We ran SevenNet-0+D3(BJ) (machine-learned potential) on TlNaF$_2$ (space group R$\bar{3}$m) and found that its frequency of the lowest Γ-point optical mode (negative values denote imaginary frequencies) is 59.66 cm⁻¹.
We ran PET-OMat-S (machine-learned potential) on cubic Mg$_2$Si and found that its frequency of the lowest Γ-point optical mode (negative values denote imaginary frequencies) is 257.0 cm⁻¹.